thermal-mode ALD Rh on Rh(111) (precursor: Rh(CH2CHCH2)3, co-reactant: H2O2) (doses: 10 Pa for 2 s then 100 Pa for 10 s, with 5 s purges) was studied in a mean-field microkinetic model on r²SCAN+rVV10//rev-vdW-DF2 (worse than guessing on published processes) (remark: this model missed its lab check; depends on steps whose barriers are unknown; the model has no sink for the precursor's carbon, so any that stays limits growth; no sign that the precursor is stable; the slab's lower magnetic state isn't used), where its ALD process window, max. temperature (50–400 °C scanned) equals 400 °C.